DFT results

r2SCAN+rVV10//rev-vdW-DF2 gives dissociation of adsorbed AlH(CH3)F into Al(CH3)F* and H* on Al-terminated Al3Ta(110) (remark: this method puts whole depositions too far uphill) a ΔE_rxn (species adsorbed separately) of 0.71 eV. rev-vdW-DF2 predicts that the reaction Ta(NH2)Cl* → TaCl* + NH2* on N-terminated ε-TaN(10-11) has a Ta-N separation at the saddle point for the dissociating bond of 3.12 Å, an imaginary frequency of the transition state (magnitude, rigid slab) of 113 cm-1, a net adsorbate charge at the transition state from Bader analysis of 0.23 e and a ΔZPE‡ (forward) of -0.03 eV. r2SCAN+rVV10 gives polar orthorhombic (Pca21) Hf0.5Zr0.5O2 with Be on 3.12% of the cation sites and compensating vacancies on 1.56% of the O sites ((001) film at -2% biaxial strain, one quasi-random Zr16Hf15BeO63 cell) an effective coordination number of Be of 3.0, a mean bond length around Be of 1.562 Å, an effective coordination number of Hf of 6.7, a mean bond length around Hf of 2.112 Å, an effective coordination number of Zr of 6.7 and a mean bond length around Zr of 2.127 Å. HSE06 on r2SCAN geometries predicts that an O atom (bonded to 3 Ga; 3.46 Å from the defect) at interstitial H (charge -1; as a hydroxyl; nearest metals Ga at 2.4 Å, Ga at 2.7 Å, Ga at 2.8 Å, Ga at 2.9 Å and Ga at 3.1 Å) in am-Ga2O3 (remark: such values missed their lab check; a learned potential made the glass; metals trap two of the electrons, and in HSE06 such forms are almost never as stable as charge +1) has a ¹⁷O NMR quadrupolar coupling parameter C_Q of 4.29 MHz. transition-state theory on rev-vdW-DF2//r2SCAN+rVV10 predicts that the reaction Mo(NMe2)4 → C8H23MoN4* + H* (by C-H scission; Mo(NMe2)4 = tetrakis(dimethylamido)molybdenum) at a full inhibitor layer of acetylacetone (enol) (bound by Hacac → C5H7O2* + ½ H2; 2.7 per nm²), less one molecule per cell, on bare W(110) (1.48 nm² cell, gas at 10 Pa) (remark: not checked against measurements; an unconfirmed saddle; its electronic state is in doubt; with estimated vibrations) has an Arrhenius activation energy Ea with the adsorbed state as initial state, T = 250 °C of 0.54 eV and a base-10 logarithm of the unimolecular rate constant from the adsorbed state in s⁻¹ at 250 °C of 3.4. transition-state theory on rev-vdW-DF2//r2SCAN+rVV10 predicts that the reaction SiH2Cl2(g) → SiHCl2* + H* (dissociative adsorption) at the two atoms of one dimer (bare Si and bare Si) on adsorbate-free Si(001)-(2×1) strained biaxially by −1.5% in the surface plane (2.29 nm² simulation cell) (remark: r2SCAN+rVV10 missed its lab check on barriers) has a log10 of the number of barrier crossings per second per free site from the gas at 1 Torr, 400 °C of 1.8, a log10 of the number of barrier crossings per second per free site from the gas at 1 Torr, 600 °C of 1.7, a log10 of the number of barrier crossings per second per free site from the gas at 1 Torr, 800 °C of 1.7, a log10 of the number of barrier crossings per second per free site from the gas at 1 Torr, 1000 °C of 1.8, a log k (base 10, s⁻¹) referenced to the adsorbed state, T = 400 °C of 9.5 and a log k (base 10, s⁻¹) referenced to the adsorbed state, T = 600 °C of 10.0. binary-encounter-Bethe (BEB) theory on Hartree-Fock orbitals with an ωB97M-V threshold predicts that gaseous AlF3(OMe2) (name: (dimethyl ether)trifluoroaluminium) (remark: not checked against measurements) has a maximum total EI cross section of 11.1 Å² and an electron ionization (EI) cross-section peak energy of 102 eV. DFT-HSE06 predicts that Mg3Pd (P6_3cm) (after r2SCAN structural relaxation) has a G/A (ballistic) across (0001) of 0.637 ×10¹⁵ S/m², a G/A (ballistic) across (10-10) of 0.577 ×10¹⁵ S/m², a G/A (ballistic) across (11-20) of 0.593 ×10¹⁵ S/m² and a G/A (ballistic) across (10-11) of 0.623 ×10¹⁵ S/m². DFT-r2SCAN predicts that an oxygen–tin divacancy in rutile stannic oxide (charge state -2) has a Bader atomic charge at a single Sn site (distance to defect centre: 4.6 Å) of 2.55 e. B2GP-PLYP-D3(BJ)//ωB97X-D3(BJ) predicts that gaseous Rh(C2H4)⁺ (triplet, cation of: (ethylene)rhodium) (remark: the singlet is spin-contaminated, so the true gap is probably about twice this) has a triplet-to-singlet electronic energy change of 0.37 eV. LAK ΔSCF on r2SCAN geometries gives an O atom (of a hydroxyl; neighbours In at 2.10 Å (which has 4 O), In at 2.21 Å (6 O); H at 0.983 Å; 0.98 Å from the defect) at interstitial H (charge -1; as a hydroxyl; nearest metals In at 2.6 Å, In at 2.8 Å, In at 2.8 Å, In at 2.9 Å and Ga at 3.0 Å) in indium gallium oxide (amorphous, 3 In per 1 Ga) (remark: a learned potential made the glass; the structure isn't a minimum in HSE06; it may ionize in a larger cell; metals trap two of the electrons, and in HSE06 such forms are almost never as stable as charge +1; includes a lasting rearrangement of the glass; without the cell's charged background, about 0.2 eV higher per unit of positive charge) an O 1s core-level binding energy shift relative to the O average in the defect-free film of 0.45 eV. HSE06 on r2SCAN geometries predicts that an H atom (of a hydroxyl; nearest O at 0.969 and 2.21 Å; its O has Zn at 2.02 Å (which has 4 O), In at 2.15 Å (6 O), In at 2.46 Å (6 O)) at interstitial H (charge +1; as a hydroxyl; nearest metals Zn at 2.4 Å, In at 2.6 Å, In at 2.7 Å, In at 2.8 Å and In at 2.8 Å) in a-InGaZnO4 cooled at a rate of 3 × 10¹² K/s (remark: such values missed their lab check, which had only other elements; a learned potential made the glass) has a quadrupolar coupling C_Q(²H) of 0.290 MHz and an asymmetry parameter η of the electric field gradient tensor of 0.04. r2SCAN-D4//PBE0-D3(BJ) gives the gas-phase reaction TiF3(OH) → TiF3 + OH (remark: not checked against measurements) a bond strength as the dissociation enthalpy at T = 298 K of 463.9 kJ mol⁻¹. rev-vdW-DF2 on r2SCAN+rVV10 geometries gives isolated Pt atom on substrate-free 1H-MoSe2 single layer with two side-by-side through-thickness Se divacancies (remark: not checked against measurements; leaving the opening costs more) a penetration barrier through the sheet from the landing site of 0.14 eV. DFT-r2SCAN predicts that Ca- and Mo-codoped o-HfO2 (Pca2₁), Ca at 6.25% and Mo at 6.25% of the cation sublattice (fully relaxed, one Hf28Ca2Mo2O64 special quasirandom structure (SQS), single-domain, x_1 along the long axis and x_3 along P, with P referenced to fluorite) (remark: not checked against measurements) has a stiffness tensor element c44 of 86 GPa, a stiffness tensor element c55 of 78 GPa and a stiffness tensor element c66 of 117 GPa. DFT-PBEsol predicts that LaPdAs (P6_3/mmc) (after r2SCAN structural relaxation) has a ρ₀λ product along a (constant mean free path approximation) of 84.7 ×10⁻¹⁶ Ω m², a (ρ₀λ)_c, constant mean free path of 256 ×10⁻¹⁶ Ω m² and a ρ0λ from the directionally averaged conductivity in the constant-mean-free-path approximation of 109 ×10⁻¹⁶ Ω m². DFT-r2SCAN predicts that an In atom (bonded to 5 O; 3.92 Å from the defect) at an O vacancy (charge +2; the missing O was bonded to 2 In and 1 Ga; nearest metals In at 2.1 Å, In at 2.2 Å, Ga at 2.2 Å, In at 3.2 Å and In at 3.9 Å) in amorphous In-Ga-Zn oxide (In:Ga:Zn = 4:1:1) (remark: not checked against measurements; a learned potential made the glass; without the cell's charged background, about 0.2 eV higher per unit of positive charge; with the core hole its sign may differ) has an In 1s binding energy shift in the initial-state approximation, relative to the In mean in the pristine film of 0.35 eV and an In 1s binding energy shift in the initial-state approximation, relative to the same atom without the defect of 0.06 eV. DFT-PBEsol gives polar orthorhombic (Pca2_1) ZrO2, Al on 3.12% of cation sites, Y on 3.12% of cation sites, compensating O vacancies on 1.56% of O sites (zero stress, single Zr30AlYO63 SQS, lowest-energy unconstrained switching path found, 32 f.u. reversed) (remark: not checked against measurements) a polarisation switching barrier of 15.9 meV per formula unit. PBE0-D3(BJ)/SMD//B3LYP-D4 with no outer waters gives the aqueous conversion of [Ti(C2O4)(OH)(H2O)3]⁺ (distorted octahedral, singlet, ligand bound by 2 carboxyl O) to [TiO(C2HO4)(H2O)4]⁺ (octahedral, singlet, ligand bound by 1 carboxyl O, protonated at carboxyl O) (balanced by liquid water; ligand, in any protonation state: oxalate) (remark: not checked against measurements) a ΔG°(25 °C) of 13.8 kJ mol⁻¹. r2SCAN + a Boltzmann size-effect model gives Heusler Ni2HfAl (Fm-3m) ((111) top surface, current in that plane and perpendicular to [10-1], single crystal with fully diffuse surfaces) (remark: not checked against measurements; its bulk resistivity comes from a calculation that missed its lab check) an electrical resistivity as a 5 nm thin film at 295 K of 51.7 micro-ohm cm, an electrical resistivity as a 10 nm thin film at 295 K of 44.6 micro-ohm cm and an electrical resistivity as a 20 nm thin film at 295 K of 41.4 micro-ohm cm. ωB97M-V/SMD//B3LYP-D4 gives the third transition state in the aqueous cleavage of the Si-O bond of SiF3-OSi(OH)3 (a cluster model of SiO2) by H3PO4 with H3O⁺ (3 further explicit waters, etchant at 1 mol/L, its parts already together, associative path; at this point: H transfer) (remark: a structure keeps a stray imaginary mode; the vibrations don't confirm a saddle) a Si-O WBO (bond to leaving group) of 0.45, an IAO partial charge of the central Si of 1.96 e and an IAO charge q(O) of the leaving atom of -0.91 e. transition-state theory on HSE06-D3(BJ)//r2SCAN+rVV10 predicts that the reaction O-H* + Ru(tmm)(CO)3 → O-Ru(CO)3(tmm·H)* (Ru(tmm)(CO)3 = tricarbonyl(trimethylenemethane)ruthenium) at a full inhibitor layer of trimethoxy(propyl)silane (bound by Si(nPr)(OMe)3 + H* → SiC5H13O2* + CH4O; 1.6 per nm²) on a-Ta2O5 with an OH site density of 4.7 sites/nm² (1.27 nm² periodic slab, gas held at 10 Pa) (remark: not checked against measurements; a higher saddle may lie on the way; an unconfirmed saddle; one patch of a glass that a learned potential made; the slab has a lower form; with estimated vibrations) has an Arrhenius activation energy Ea with the adsorbed state as initial state, T = 250 °C of 1.51 eV, a base-10 logarithm of the unimolecular rate constant from the adsorbed state in s⁻¹ at 250 °C of -1.3, a log10 of the reverse rate constant in s⁻¹ at 250 °C of 0.5 and a log10 of the forward rate per site in s⁻¹ at 250 °C, ignoring the reverse reaction of -8.6. r2SCAN+rVV10 predicts that lanthanum-doped wurtzite Al0.67Sc0.33N (16.7% of cation sites) ((0001) growth plane, -2% biaxial strain, disorder represented by a single quasi-random Al24Sc16La8N48 supercell) has a ρ of 4.255 g/cm³, an ω_eff,⊥ of the polar phonons (⊥ c) of 466 cm-1 and a c-axis effective polar phonon wavenumber of 425 cm-1. RPBE//rev-vdW-DF2 gives the reaction PtF6* + Si* → PtF5* + SiF* on Si-terminated PtSi(011) (axes b < a < c) (remark: the surface itself rearranges; DFT didn't follow the whole path) an ETS − EIS, with the reactants adsorbed separately as the initial state of 0.72 eV.